compound	case	method	remark	result
Si₃Ge (P-4m2) containing 1.5×10²¹ B atoms/cm³ in place of 4.17% of the Si atoms	ordered alloy, periodic array of neutral dopants, site beside 4 Si, at the undoped r2SCAN lattice, site symmetry -42m, no spin-orbit coupling	LAK on r2SCAN geometries	not checked against measurements; another form is close in energy, and other methods may prefer it	EV − EF 0.423 eV; height of the conduction-band minimum (CBM) above the Fermi energy 1.255 eV
diamond-structure Ge (Fd-3m) in which Al replaces 1.85% of the atoms (N_Al = 8.1×10²⁰ cm⁻³)	periodic array of neutral dopants, at the undoped r2SCAN lattice, no spin-orbit coupling, conduction band edge taken at L	LAK on r2SCAN geometries	not checked against measurements	EV − EF 0.347 eV; height of the conduction-band minimum (CBM) above the Fermi energy 1.080 eV
Fd-3m silicon host with thallium impurities at 3.12% occupancy of the Si site (1.5×10²¹ cm⁻³)	periodic array of neutral dopants, at the undoped r2SCAN lattice, no spin-orbit coupling	LAK on r2SCAN geometries	not checked against measurements	EV − EF 0.328 eV; height of the conduction-band minimum (CBM) above the Fermi energy 1.160 eV
cubic diamond (Fd-3m) with 1.56% substitution of C by B (dopant density 2.8×10²¹ cm⁻³)	periodic array of neutral dopants, at the undoped r2SCAN lattice, no spin-orbit coupling	HSE06 on r2SCAN geometries	not checked against measurements	distance of the Fermi level below the top of the valence band when as many holes are added to the undoped host's rigid bands 0.536 eV; electronic density of states at EF from the undoped band structure, held rigid with the same number of valence band holes 8.1e+21 per eV per cm³